formula	system	functional	remark	result
clean Si(111)-2×2 with adatoms	reaction NH3(g) → NH2* + H* (dissociative adsorption; NH2 goes to the Si adatom and H to the Si rest atom) at an adatom and the nearest rest atom (bare Si and bare Si), computational cell spanning 1.54 nm^2	transition-state theory on RPBE//r2SCAN+rVV10	r2SCAN+rVV10 missed its lab check on barriers; a spin crossing wasn't calculated; the surface has already gained unpaired spins	log10 of the rate constant of crossing the barrier in s⁻¹ (from the adsorbed state, 400 °C) 9.3; log10 of the rate constant of crossing the barrier in s⁻¹ (from the adsorbed state, 600 °C) 10.0
hydroxylated monoclinic HfO2(-111), with 2.3 terminal OH and 2.3 bridging OH per nm²	Hf atom (in C12H14Hf; bonded to 10 C, and to 2 O of the surface) of the adsorbed product of the step O-H* + O-Hf(MeCp)2(OMe)* → (O)2Hf(MeCp)2* + MeOH (earlier: Hf(MeCp)2Me(OMe) binds at O-H and loses Me as CH4), coverage 0.76 per nm²	HSE06 ΔSCF on r2SCAN+rVV10 geometries	its lab check passed, but had no case like this; the product may have lower forms; less sure for a transition metal in a compound	core-level Hf 4f7/2 binding-energy shift (relative to the substrate's own line) -0.10 eV